Computed values

| crystal | system | functional | remark | result |
|---|---|---|---|---|
| amorphous In-Ga-Zn oxide (In:Ga:Zn = 3:2:1) | O atom (bonded to 4 In; 3.97 Å from the defect) at interstitial H (charge -1; as H on metal; nearest metals In at 1.9 Å, In at 1.9 Å, Zn at 2.7 Å, In at 3.2 Å and In at 3.3 Å) | r²SCAN | such values missed their lab check; a learned potential made the glass; usually not the lowest form at this charge | ¹⁷O C_Q -2.04 MHz; EFG asymmetry parameter η 0.82 |
| amorphous InGaZnO<sub>4</sub> quenched at 3 K/ps | O atom (bonded to 2 In and 1 Zn; 3.49 Å from the defect) at an O vacancy holding one H (charge -1; as H on metal; the missing O was bonded to 2 Ga and 2 Zn; nearest metals Zn at 1.3 Å, Zn at 1.6 Å, Ga at 2.3 Å, In at 2.8 Å and Ga at 3.2 Å) | HSE06 on r2SCAN geometries | such values missed their lab check; a learned potential made the glass; it may ionize in a larger cell; metals trap two of the electrons, and in HSE06 such forms are almost never as stable as charge +1 | ¹⁷O C_Q 6.60 MHz |
| amorphous InGaZnO_x (In/Ga/Zn molar ratio 2/1/1) | O atom (bonded to 1 In, 1 Ga and 1 Zn; 2.97 Å from the defect) at an O vacancy holding one H (charge -1; as H on metal; the missing O was bonded to 1 In and 2 Ga; nearest metals Ga at 1.8 Å, In at 2.1 Å, Ga at 2.7 Å, In at 3.2 Å and Zn at 3.3 Å) | r²SCAN | such values missed their lab check; a learned potential made the glass; it may ionize in a larger cell; metals trap two of the electrons, and in HSE06 such forms are almost never as stable as charge +1; includes a lasting rearrangement of the glass | ¹⁷O C_Q 5.26 MHz; EFG asymmetry parameter η 0.74 |
| amorphous Ga<sub>2</sub>O<sub>3</sub> (a-Ga<sub>2</sub>O<sub>3</sub>) | O atom (bonded to 4 Ga at 2.00 to 2.05 Å), quenched sample no. 4, free of defects | r²SCAN | such values missed their lab check; a learned potential made the glass | ¹⁷O C_Q -1.13 MHz; EFG asymmetry parameter η 0.68 |
| amorphous InGaZnO_x (In/Ga/Zn molar ratio 3/1/1) | O atom (bonded to 3 In and 1 Ga; 3.80 Å from the defect) at interstitial H (charge +1; as a hydroxyl; nearest metals In at 2.6 Å, Zn at 2.7 Å, In at 2.7 Å, Ga at 2.7 Å and In at 2.8 Å) | HSE06 on r2SCAN geometries | such values missed their lab check; a learned potential made the glass | ¹⁷O C_Q 2.88 MHz |
| amorphous indium-zinc oxide (1:3 In:Zn) | O atom (bonded to 4 Zn; 2.65 Å from the defect) at interstitial H (charge +1; as a hydroxyl; nearest metals Zn at 2.3 Å, Zn at 2.4 Å, Zn at 2.4 Å, Zn at 2.6 Å and Zn at 2.6 Å) | LAK on r2SCAN geometries | such values missed their lab check; a learned potential made the glass | ¹⁷O C_Q 3.79 MHz |
| amorphous indium-gallium oxide (1:1 In:Ga) | O atom (bonded to 1 In and 3 Ga; 3.56 Å from the defect) at interstitial H (charge +1; as a hydroxyl; nearest metals Ga at 2.4 Å, In at 2.7 Å, Ga at 3.0 Å, Ga at 3.0 Å and In at 3.1 Å) | r²SCAN | such values missed their lab check; a learned potential made the glass | ¹⁷O C_Q -2.95 MHz; EFG asymmetry parameter η 0.85 |
| amorphous In-Ga oxide (In:Ga = 1:5) | O atom (bonded to 2 In and 2 Ga; 3.97 Å from the defect) at interstitial H (charge -1; as H on metal; nearest metals Ga at 1.7 Å, In at 2.3 Å, Ga at 2.5 Å, In at 2.8 Å and In at 3.1 Å) | r²SCAN | such values missed their lab check; a learned potential made the glass; usually not the lowest form at this charge | ¹⁷O C_Q -3.00 MHz; EFG asymmetry parameter η 0.86 |